Simulation summary

VSi2(11-21) surface (P6_222, hexagonal), outer planes as cut: VSi2/Si/VSi/VSi2 at depths of 0.0/1.4/1.5/1.8 Å by r2SCAN+rVV10//rev-vdW-DF2 (remark: not checked against measurements) -> electron work function 4.5 eV [measured: VSi2 (P6222): work function 3.2 eV (298 K)]
H2* → 2 H* on Mo(111) by rev-vdW-DF2 -> stretched H–H distance of the dissociating bond in the transition state 1.21 angstrom, magnitude of the imaginary frequency at the transition state in the rigid-slab approximation 793 cm⁻¹, Bader charge on the adsorbate in the transition state (net) -0.45 e, zero-point energy correction to the forward activation energy -0.09 eV
gaseous SeOCl, name: chlorooxoselenium by binary-encounter-Bethe (BEB) theory on Hartree-Fock orbitals with an ωB97M-V threshold (remark: not checked against measurements) -> total electron impact ionisation cross-section at 10 eV 0.0206 Å², total electron impact ionisation cross-section at 12 eV 0.210 Å², total electron impact ionisation cross-section at 15 eV 0.931 Å², total electron impact ionisation cross-section at 20 eV 2.62 Å², total electron impact ionisation cross-section at 30 eV 5.07 Å², total electron impact ionisation cross-section at 50 eV 7.15 Å²
Ge (Fd-3m, cubic), sheared along [11-2] on the (111) plane with hydrostatic pressure held at 4 GPa, remaining stresses relaxed, stress and strain referenced to the hydrostatically compressed crystal by RPBE -> true (Cauchy) shear stress when sheared by 1.4% 0.56 GPa, true (Cauchy) shear stress when sheared by 3.5% 1.34 GPa, true (Cauchy) shear stress when sheared by 7% 2.51 GPa, true (Cauchy) shear stress when sheared by 10.5% 3.47 GPa, true (Cauchy) shear stress when sheared by 14% 4.14 GPa, true (Cauchy) shear stress when sheared by 17.5% 4.52 GPa
amorphous InGaZnO4 of low density (5.53 g/cm³), Zn atom (bonded to 5 O; to 4 O without the defect; 3.23 Å from the defect) at an O vacancy (charge 0; the missing O was bonded to 1 In, 1 Ga and 1 Zn; nearest metals Zn at 2.2 Å, In at 2.2 Å, Ga at 2.6 Å, Zn at 3.2 Å and Zn at 3.3 Å) by LAK on r2SCAN geometries (remark: such values missed their lab check; a learned potential made the glass; it may ionize in a larger cell; the sign means little, as η is near 1) -> C_Q(⁶⁷Zn) 22.3 MHz
Cu in place of one Ru atom 1.3 Å below the Al-terminated RuAl(100) surface by rev-vdW-DF2 -> vertical offset of Cu above the highest atoms of the clean substrate -1.43 angstrom, Δr(Cu) relative to the lattice site 0.17 angstrom, closest copper–aluminum contact distance 2.60 angstrom, closest copper–ruthenium contact distance 2.84 angstrom, partial charge on Cu from Bader analysis -0.78 e, largest shift in a host atom's position 0.08 angstrom
SiHI2 on Si-terminated tetragonal MoSi2(112) with 12.1 preadsorbed O atoms per nm², slab area 1.24 × 10⁻¹⁴ cm² per cell by rev-vdW-DF2 (remark: this method missed its lab check on clean surfaces; the surface itself rearranges; the layer has a lower arrangement that the search missed; may include a further rebuilding of the surface) -> ΔE_f (vs. HI(g), SiH4(g), H2(g)) -2.09 eV
wz-CoO(0001) with 5.7 bridging OH nm⁻², as a model of the native oxide on cobalt, reaction OH* + AcOH → OAc* + H2O (AcOH = acetic acid), 1.40 nm² supercell, gas pressure 10 Pa by transition-state theory on rev-vdW-DF2//r2SCAN+rVV10 (remark: this method missed its lab check on sticking probabilities; an upper limit; no saddle was found; this method nearly closes the oxide's gap; with estimated vibrations) -> log10 of net reaction events per site per second at 150 °C, disregarding competing reactions 4.5, log10 of net reaction events per site per second at 250 °C, disregarding competing reactions 4.5, log10 of net reaction events per site per second at 350 °C, disregarding competing reactions 4.4, log10 of net reaction events per site per second at 450 °C, disregarding competing reactions 4.4
gas-phase BeCl homolysis to Be and Cl by ωB97M-V//ωB97X-D3(BJ) (remark: not checked against measurements) -> BDE(0 K) 3.85 eV
amorphous InGaZnO_x (In/Ga/Zn molar ratio 1/3/6), Ga atom (bonded to 4 O at 1.83 to 1.90 Å), melt-quench model no. 4, without defects by r2SCAN with semicore states (remark: such values missed their lab check; a learned potential made the glass) -> NQCC C_Q for Ga-71 19.4 MHz
gas-phase reaction As(vinyl)Cl2 → AsCl2 + vinyl by CCSD(T)//PBE0-D3(BJ) (remark: not checked against measurements) -> bond dissociation enthalpy, ΔH_298 294.3 kJ/mol
an isolated pair of neutral B and Se atoms, lowest electronic state found, relative to the separate atoms by scalar-relativistic r2SCAN (remark: not checked against measurements) -> interaction energy ΔE_int at 0.8 Å 81.45 eV, interaction energy ΔE_int at 0.9 Å 51.11 eV, interaction energy ΔE_int at 1 Å 30.70 eV, interaction energy ΔE_int at 1.1 Å 16.86 eV, interaction energy ΔE_int at 1.2 Å 7.697 eV, interaction energy ΔE_int at 1.3 Å 1.828 eV